Computed values

formula; space group; case; method; remark; result
IrNiO4; I41md; -; DFT (r2SCAN); doubtful; bulk modulus 226 GPa
Cs2TlVSe4; I-42m; (100) surface, 12.7 Å film; HISS; doubtful: it includes the strain energy of another functional's geometry; surface energy 0.15 J/m²
CaLaAgSe3; P21/m; (010) face, 8.3 Å film; hybrid DFT (HSE06); -; electron affinity 3.38 eV
Li2PdI6; P-31m; -; rev-vdW-DF2; -; volume 33.2 Å³ per atom
Na2TlAs; P21/m; (010) surface, 11.3 Å film; DFT (LDA); -; calculated smallest direct gap 0.786 eV
AlB4N5; I-4; neutral oxygen interstitial defect, 30-atom cell, from the pure elements; hybrid DFT (HSE06); -; formation energy 3.56 eV
LaPdIn; P-62m; (10-10) face, 13.1 Å film; DFT (r2SCAN); -; work function 2.75 eV
ZrTa3Ga2; Fmm2; (110) surface, 6.7 Å film; hybrid DFT (HSE06); -; work function 3.97 eV
cubic copper(II) chromite; -; neutral copper antisite on the chromium site, 28-atom cell, from the pure elements; DFT-PBEsol; doubtful; formation energy 3.09 eV
InAl2P2As; -; (100) film, about 8 Å thick (on the ordered crystal's own axes); TM; -; electron affinity 4.22 eV
CoS (cobalt monosulfide); P-3m1; bismuth substitutional on cobalt, 1 in 18; DFT (r2SCAN); -; "lattice constant a 3.536 Å; lattice constant c 5.313 Å; mean distance from the doped site to its 8 nearest neighbours 2.722 Å; change in volume per atom 16.74 %"
CsRbLa2O4; P-6m2; (11-20) surface, 3.7 Å film; r2SCAN+D4; -; surface energy 0.61 J/m²
MnFe2Pt2Ni5; P4/mmm; gold substitutional on nickel (next to 4 Fe, 4 Ni and 4 Pt), 20% Au; hybrid DFT (HSE06); doubtful: the cell isn't fully relaxed; "density of states within about 0.4 eV of the Fermi level 0.325 states/eV per atom; spin polarisation near the Fermi level -28.51 %; net spin moment of the cell 14.61 μB; largest spin moment on one atom 4.115 μB"
ZrSSe; Pmn21; two-dimensional (2D) nanosheet, 3 layers; r2SCAN+D3(BJ)-ATM; -; cleavage energy 0.27 J/m²
LaScGa6; P4/mmm; Zn substituting for Ga (next to 8 Ga, 2 La and 2 Sc), 1 in 24; PET-OMat-S (machine-learned potential); -; substitution energy 0.26 eV
SrAu2Ge2; Cmme; As substituting for Ge (4-fold site), 1 in 12; PET-OMat-S (machine-learned potential); -; substitution energy -0.06 eV